Simulation summary

lithium silver sulfide (Li3AgS2) (space group Ibam, orthorhombic) by r2SCAN+rVV10 => E_hull (compound itself excluded from the hull) 13 meV/atom